Within r2SCAN, the Al-doped Σ3(110) twist grain boundary in bcc molybdenum (one segregated atom for every 0.84 nm² of boundary) (remark: this method missed its lab check) is found to have a segregation energy from a substitutional site in bulk Mo (negative if bound) (most stable site) of 0.02 eV.